Calculated properties

Be$_{2}$HgZnS$_{4}$ (No. 8); r2SCANh; calculated widest gap near the Fermi level: 2.831 eV; calculated gap between filled and empty levels: 2.831 eV
Ca$_{2}$Pt$_{3}$NiSi$_{4}$ (No. 115), neutral native Si interstitial, simulation box of 30 atoms; r2SCAN meta-GGA; largest shift of a host atom: 1.986 Å